Computed values

## ordered Cd₀.₅Zn₀.₅Se (space group P4̄m2, no. 115), point defect V_{Zn}
HSE06 results
remark: further charges may be stable
transition level ε(0/2+) measured from the VBM: 0.37 eV
transition level ε(0/2+) measured down from the CBM: 1.47 eV
transition level ε(2−/0) measured from the VBM: 0.72 eV
transition level ε(2−/0) measured down from the CBM: 1.12 eV

## CsNS2O4F2 (space group P21/c), (001) surface, ending in F over O, from the bulk band edges
HSE06 results
electron affinity (EA): 1.20 eV

## Ca₄GeN₄ (space group P2₁/c, no. 14), point defect Sm_{Ca}, Wyck. 4e, frac. coords 0.05 0.08 0.38, defect's lowest-energy growth limit
r²SCAN with HSE06 band edges results
defect formation energy E^f for a mid-gap Fermi level: -0.05 eV

## sanmartinite (ZnWO₄), point defect V_{W}
r²SCAN with HSE06 band edges results
remark: further charges may be stable
emission bandwidth at room temperature for hole capture by a center of charge -2: 0.56 eV